{"compound": "otherwise clean Si(001)-2×1, with its top three layers of Ge", "system": "reaction Cl* + H* → HCl(g) (recombinative desorption) at neighbouring atoms of two dimers in one row (Ge-Cl and Ge-H), lateral cell area of 2.36 nm²", "method": "r2SCAN+rVV10", "zero-point energy correction to the activation energy [eV]": -0.05}
{"compound": "alpha-cristobalite SiO2 (101) surface, single silanol coverage 4.9 /nm²", "system": "reaction O-MoCl3(OH)* + H2O → O-MoCl2(OH)2* + HCl (co-reactant's ligand exchange; following O-H* + MoCl5 → O-MoCl4* + HCl and then O-MoCl4* + H2O → O-MoCl3(OH)* + HCl; the grafted Mo is bonded to one O of the surface), lateral cell area of 1.63 nm²", "method": "r2SCAN+rVV10", "zero-point energy correction to the activation energy from the adsorbed state [eV]": -0.11, "ZPE correction to the transition state energy, referenced to the separated reactants [eV]": -0.01, "change in the pre-reaction adsorption energy on including ZPE [eV]": 0.10, "ΔZPE of reaction (separated reactants → separated products) [eV]": -0.05}
{"compound": "H-terminated Si(001)-(2×1)", "system": "reaction GeH4(g) + H* → GeH3* + H2(g) (exchange with a surface group; the molecule's Ge atom gives one of its own H atoms to the leaving group, and takes the surface's) at a surface Si atom, lateral cell area of 2.36 nm²", "method": "r2SCAN+rVV10", "zero-point energy correction to the activation energy from the adsorbed state [eV]": -0.12, "ZPE correction to the transition state energy, referenced to the separated reactants [eV]": -0.09, "change in the pre-reaction adsorption energy on including ZPE [eV]": 0.03, "ΔZPE of reaction (separated reactants → separated products) [eV]": -0.10}